First-principles data

SevenNet-l3i5 (machine-learned potential) predicts that AlIn2N2P (Imm2) has an E_form of -0.27 eV per atom. PBEsol gives Ta2Mn3Al (Cmmm) an E_form of -0.27 eV per atom. HSE06 predicts that intermetallic NbZrInAl (P4mm, #99) has an E_form of -0.33 eV per atom. r2SCAN predicts that the lanthanum manganese antimonide LaMnSb2 (P4/nmm, #129) has an E_form of -0.85 eV per atom.